DFT results

compound & system & theory & remark & result \\
\hline
D513 Ni2Al3(11-20) / 7.4 F atoms per nm² / D513 Ni2Al3(11-20) junction & listed from the bottom up, close-packed rows parallel & PBEsol + Landauer transport & the same calculation in r2SCAN missed its lab check on sharp joins of pure metals; an idealized interface; a lower structure may exist & RA 1.39 fΩ m²; mean electron reflection probability 45.1 %; Landauer conductance per unit area 0.3250 ×10¹⁵ S/m² \\
the bcc W(110) / 7 Cl atoms per nm² / fcc Cu(111) junction & listed from the bottom up, matched at 14:18 surface cells, strained by up to 1.3%, each crystal's close-packed rows turned from the last one's by 6° & r²SCAN + Landauer transport & this method missed its lab check on sharp joins of pure metals; an idealized interface & RA 2.91 fΩ m²; mean electron reflection probability for incidence from the lower W 68.8 %; electron reflection coefficient R (mean), top Cu side incidence 77.5 %; Landauer conductance per unit area 0.2511 ×10¹⁵ S/m² \\
the fcc Rh(111) / L12 Al3Sc(111) junction & listed from the bottom up, matched at 13:3 surface cells, strained by up to 1.7%, each crystal's close-packed rows turned from the last one's by 16° & r²SCAN + Landauer transport & this method missed its lab check on sharp joins of pure metals; an idealized interface; it has moments that may be an artifact & RA 1.29 fΩ m²; mean electron reflection probability for incidence from the lower Rh 81.1 %; mean R for electrons entering the interface from the upper Al$_3$Sc 24.8 %; Landauer conductance per unit area 0.4114 ×10¹⁵ S/m² \\
bcc Ta(110) / Al-terminated θ-CuAl2(110) junction & listed from the bottom up, matched at 10:4 surface cells, strained by up to 1.4%, each crystal's close-packed rows turned from the last one's by 3° & PBEsol + Landauer transport & the same calculation in r2SCAN missed its lab check on sharp joins of pure metals; an idealized interface; may not be converged; a lower structure may exist & RA 1.16 fΩ m²; mean electron reflection probability for incidence from the lower Ta 71.1 %; mean R for electrons entering the interface from the upper CuAl$_2$ 45.0 %; Landauer conductance per unit area 0.5016 ×10¹⁵ S/m² \\
hcp Ru(0001) / 4 atomic planes of hcp Ti(0001) / hcp Ru(0001) junction & listed from the bottom up, matched at 16:13:16 surface cells, strained by up to 1.5%, each crystal's close-packed rows turned from the last one's by 14° then 14° & r²SCAN + Landauer transport & this method missed its lab check on sharp joins of pure metals; an idealized interface & RA 1.73 fΩ m²; mean electron reflection probability 74.4 %; Landauer conductance per unit area 0.4303 ×10¹⁵ S/m² \\
the CsCl-type RhAl(110) / 7 atomic planes of N-terminated rock-salt TiN(111) / CsCl-type RhAl(110) junction & listed from the bottom up, matched at 6:10:6 surface cells, strained by up to 1.7%, each crystal's close-packed rows turned from the last one's by 19° then 19° & PBEsol + Landauer transport & the same calculation in r2SCAN missed its lab check on sharp joins of pure metals; an idealized interface & RA 5.02 fΩ m²; mean electron reflection probability 67.6 %; Landauer conductance per unit area 0.1346 ×10¹⁵ S/m² \\
Σ29 (423)[11-2] symmetric tilt grain boundary in CsCl-type NiAl & - & r²SCAN + Landauer transport & this method missed its lab check on pure metals' clean boundaries & RA 0.517 fΩ m²; mean electron reflection probability 35.4 %; Landauer conductance per unit area 0.6843 ×10¹⁵ S/m² \\
the Σ83 (735)[11-2] symmetric tilt grain boundary in fcc Au & - & PBEsol+SOC + Landauer transport & the same calculation in r2SCAN missed its lab check & RA 0.354 fΩ m²; mean electron reflection probability 23.5 %; Landauer conductance per unit area 0.6638 ×10¹⁵ S/m² \\